| Compound | Symmetry | measured | Theory | Density of states within about 0.2 eV of the Fermi level [states/eV per atom] | Spin polarisation near the Fermi level [%] | Largest spin moment on one atom [μB] |
|---|---|---|---|---|---|---|
| CoPd | Cmmm | CoPd (phase not stated): ordered moment 2 μB (for Co, neutron diffraction) | PW91 | 0.982 | -72.42 | 1.924 |